DFT results

## Y2FeC2 in C2/m, No. 12, spin polarization neglected
TM results
calculated VBM–CBM gap: 0.0 eV

## Fe2Si8As3P5 in P1, No. 1, 47% unlike-species pairs, P1 ordering
r2SCAN results
calculated VBM–CBM gap: 1.2 eV

## Hg7Al in Fm-3m
SG4 results
calculated VBM–CBM gap: 0.0 eV

## W2S3Se in Cm, +2.4% biaxial strain in the (100) plane, other dimensions held
rev-vdW-DF2 results
calculated VBM–CBM gap: 0.8 eV

## V3Cr3Ge2 in Pmm2, No. 25
SOGGA results
calculated VBM–CBM gap: 0.0 eV

## β′-molybdenum trioxide in P2_1/c, No. 14, at a pressure of 1.5 GPa
HSE06 results
calculated VBM–CBM gap: 3.0 eV
experiment: MoO3 (Pnma) at ambient pressure: optical gap = 3.05 eV (approximate)

## Ag2GeSiTe4 in Fmm2, No. 42
HSEsol results
calculated VBM–CBM gap: 0.5 eV

## Li2MoTe4 in I-42m, No. 121, at a pressure of 3 GPa
HSE06 results
calculated VBM–CBM gap: 0.3 eV

## indium(III) telluride (In2Te3) in Fddd, No. 70
HSE06 results
calculated VBM–CBM gap: 0.0 eV
experiment: In2Te3 (sphalerite, F-43m): band gap = 1.04 eV

## TaNbW2 in Fm-3m, No. 225
HSE06 results
calculated VBM–CBM gap: 0.0 eV

## U4Ir4TlIn in P4/m, No. 83
LDA results
calculated VBM–CBM gap: 0.0 eV

## gold(III) chloride (AuCl3) in P2_1/c, No. 14, at a pressure of 2 GPa
PBE0@PBE results
calculated VBM–CBM gap: 3.1 eV